We ran rev-vdW-DF2+SOC on Mn4CoPtNi4 (#83) ((001) in-plane biaxial strain of +3%) (remark: not the ground state) and found that its calculated band gap Eg is 0.00 eV. We ran AM05 on Al4BP5 (I-4m2) (on the lattice of Ga4BP5) and found that its calculated band gap Eg is 0.86 eV. When SrWO4 (#13) (-1.5% [001] uniaxial strain) is calculated with HSE06, the calculated band gap Eg is 4.72 eV. We ran Hartree-Fock on CaSbO3 (#148) and found that its calculated band gap Eg is 8.91 eV. When Te3As4 (R-3m) (-1.2% biaxial strain in the (0001) plane) is calculated with HSE06+D3(BJ), the calculated band gap Eg is 0.00 eV. When Sb (#229) (P = 1 GPa) is calculated with HSEsol, the calculated band gap Eg is 0.00 eV. In experiments on Sb (amorphous) at ambient pressure, the band gap is 0.1 eV. When AgZnTe2 (#38) is calculated with HSE06, the calculated band gap Eg is 0.00 eV. When TiCl2 (#42) ((010) in-plane biaxial strain of +1%) is calculated with HSE06+D3, the calculated band gap Eg is 1.33 eV. When Ca2MgO3 (#164) is calculated with LDA, the calculated band gap Eg is 3.90 eV. We ran HSE06 on WO2F2 (Cmcm) and found that its calculated band gap Eg is 3.93 eV. When NbZr2Ru4Ge2Si2 (#71) is calculated with HSE06, the calculated band gap Eg is 0.00 eV. When ordered MgSe0.5Te0.5 (#31) (Pm-ordered, unlike-pair fraction 50%) is calculated with r2SCAN (remark: doubtful: a label or description may not fit the structure that was computed), the calculated band gap Eg is 2.60 eV.